An ordered monolayer of the phosphonic acid C8H19O3P (R-PO(OH)2 → RPO3* + H2, R = octyl) on (0001) face of bare ruthenium (molecules packed at 3.97 per nm², 1 to a cell) was studied in r2SCAN+rVV10 on rev-vdW-DF2 geometries (remark: not checked against measurements), where its reaction energy per molecule (from the uncoated surface and the gas, negative if favourable) equals -2.77 eV and its work function of the uncoated surface equals 5.17 eV.
An ordered monolayer of the phosphonic acid C12H11O3P (R-PO(OH)2 → RPO3H* + H*, R = biphenyl-4-yl, H* on a surface anion) on bare m-HfO2(001) surface (molecules packed at 3.79 per nm², 2 to a cell) was studied in rev-vdW-DF2 (remark: not checked against measurements; includes a rearrangement of the surface), where its reaction energy per molecule (from the uncoated surface and the gas, negative if favourable) equals -4.04 eV and its reaction energy per area (from the uncoated surface and the gas, negative if favourable) equals -15.3 eV/nm².
An ordered monolayer of the carboxylic acid C13H10O2 (R-COOH → RCOO* + ½ H2, R = biphenyl-4-yl) on bare Cu(111) (4.55 molecules per nm², 2 per cell) was studied in BEEF-vdW on rev-vdW-DF2 geometries (remark: not checked against measurements), where its reaction energy per molecule (from the uncoated surface and the gas, negative if favourable) equals -0.94 eV and its work function of the uncoated surface equals 4.99 eV.
Within r2SCAN+rVV10 on rev-vdW-DF2 geometries, an ordered monolayer of the thiol C2H6S (R-SH → RS* + H*, R = ethyl, H* on a surface anion) on clean anatase TiO2(101) surface (molecules packed at 5.17 per nm², 2 to a cell) (remark: not checked against measurements; protons moved, so the layer isn't quite the equation's product) is found to have a reaction energy per molecule (from the uncoated surface and the gas, negative if favourable) of -0.97 eV.